crystal & case & functional & remark & ¹⁷O C_Q [MHz] \\
\hline
non-crystalline In–Ga–Zn oxide with [In]:[Ga]:[Zn] = 2:1:2 & O atom (bonded to 3 In and 1 Ga; 2.88 Å from the defect) at an O vacancy holding one H (charge +1; as H on metal; the missing O was bonded to 2 In, 1 Ga and 1 Zn; nearest metals Zn at 1.9 Å, In at 2.2 Å, Ga at 2.4 Å, In at 2.6 Å and Zn at 3.1 Å) & HSE06 on r2SCAN geometries & such values missed their lab check; a learned potential made the glass & -1.15 \\